Simulation summary

optB88-vdW gives a neutral Sc vacancy defect (VSc) in ScIn2S4 (#74) (vs. pure elements, 28 atoms/cell) (remark: doubtful: it includes the strain energy of another functional's geometry) an E_form of 3.7 eV. HSE06 predicts that Y replacing Ta (YTa) in A15 Ta3Sn (substituted fraction x = 1/24) has a substitution energy E_sub of 1.2 eV. MACE-MPA-0 (machine-learned potential) gives the (11-20) face of Ga3Al2P3Sb2 (#160) (4.0 Å slab) a γ_surf of 0.5 J m-2. PBEsol predicts that VGe2 (#139) has a calculated band gap of 0.0 eV. r2SCAN predicts that Li replacing Zn (LiZn) in Ag3ZnIn3 (#194) (substituted fraction x = 1/4) has a volume change per atom of -0.326 %. SevenNet-0 (machine-learned potential) gives InGaBi2 (#12) a Hill-averaged shear modulus GH of 6.85 GPa, a Young's modulus (Voigt–Reuss–Hill average) of 19.27 GPa, a Poisson's ratio νH in the Hill approximation of 0.406, a longitudinal wave velocity of the polycrystalline aggregate of 2.249 km/s, an aggregate shear-wave velocity VS of 0.895 km/s and an elastic Debye temperature θD of 98.00 K. PBEsol predicts that Cd5HgTe6 (C2) has a direction-averaged hole mass mh (harmonic mean) of 0.092 m0, a Hill-averaged shear modulus GH of 14.14 GPa, a Young's modulus (Voigt–Reuss–Hill average) of 38.09 GPa, a Poisson's ratio νH in the Hill approximation of 0.347 and a longitudinal wave velocity of the polycrystalline aggregate of 3.124 km/s. rev-vdW-DF2 predicts that the neutral Ca self-interstitial (Ca_i) in Ca2ZnSn (#123) (vs. pure elements, 32 atoms/cell) (remark: doubtful) has an E_form of 1.1 eV. r2SCAN+D3(BJ) predicts that Pb replacing Bi (PbBi) (site 1 of 2) in BiS2 (#12) (substituted fraction x = 1/12) (remark: doubtful) has a substitution energy E_sub of 0.3 eV. PBEsol gives Cs2RbAg3As2 (#166) an effective mass of electrons of 0.44 m0. PBEsol gives the (010) face of WVO4 (#60) (11.0 Å slab) (remark: not the ground state) a density of states N(E) averaged over approximately EF ± 0.2 eV of 0.540 states/eV per atom, a near-EF spin polarization of 62.27 % and a largest atomic spin magnetic moment of 1.721 Bohr magnetons. r2SCAN gives the (11-20) face of CuAlF6 (#148) (4.8 Å slab) a γ_surf of 0.9 J m-2.